Simulation summary

| Formula | Theory | Energy from the start [eV] |
|---|---|---|
| Si: the Si(001) surface with 1 C, 3 O and 2 H added, structure 8f51b5 | PBEsol | -4.87 |